First-principles data

tetragonal AlN (aluminum nitride) (P4_2/mnm, no. 136), N_Al defect by r2SCAN with HSE06 band edges => unpaired electrons (charge -4) 0.00
W7MoSe16 (P-6m2), Se vacancy, site 6n at 0.5 0.5 0.37 by r2SCAN+rVV10 with HSE06 band edges => unpaired electrons (charge 0) 0.00, unpaired electrons (charge -1) 1
tetragonal ThCu2Si2 (I4/mmm, no. 139) by r2SCAN meta-GGA => calculated band gap 0.0 eV
tetragonal MnCo4Al5 (P4/mmm, no. 123), V_Al^{0} defect, 2h position, fractional coordinates 0.5, 0.5, 0.11, under aluminum-rich conditions by r2SCAN meta-GGA (remark: ends as Co on Al's site beside a vacancy of Co) => unrelaxed formation energy 3.14 eV, change of net moment 3.7 μB
Ba4Cu3Ge20 (Pm-3n), (110) surface, ending in half a plane of BaCu over Ge by r2SCAN meta-GGA => surface energy 0.8 J/m²
orthorhombic HfTiN (Cmmm, no. 65) by r2SCAN meta-GGA => volume 14 Å³ per atom
tetragonal Bi2O2Se (bismuth oxyselenide) (I4/mmm, no. 139), V_Bi^{0} defect, Bi-rich limit by r2SCAN meta-GGA => unrelaxed formation energy 5.66 eV
double perovskite strontium yttrium tantalate, V_Sr defect, defect formation energy minimized over growth conditions by r2SCAN with HSE06 band edges => formation energy with Fermi level in mid gap 0.60 eV